Calculated properties

When the band of the skeletal bend at Si bonded to two C, N and O (mixed with the antisymmetric Hf-O stretch of O bonded to two Hf and Si; the higher in wavenumber of 2 such; one mode per cell) at the reacting site after the step SiMe2(NMe2)2 → SiMe2(NMe2)* + NMe2* on bare monoclinic HfO2(-111) (1.3 nm² cell) is calculated with r²SCAN+rVV10 (remark: not checked against measurements; the product may have lower forms; less sure, as it couples to atoms that were held), the infrared intensity (per cell, field normal to the surface) is 6.2 km/mol.

When one impact of a neutral 50 eV Ar atom on initially bare Cu(111), after adding 9.1 Cl per nm² (incident along the normal, aimed at a point 0.1 Å from the highest Cu atom, on a line that passes 1.83 Å from Cl 1.6 Å above the top and 1.97 Å from Cl 1.6 Å above the top, slab at 0 K) is calculated with RPBE molecular dynamics (remark: not checked against measurements; one trajectory, not a mean), the number of the slab's bonds left broken (between the atoms that remain, after relaxing) is 94 and the number of new bonds in the slab (between the atoms that remain, after relaxing) is 56.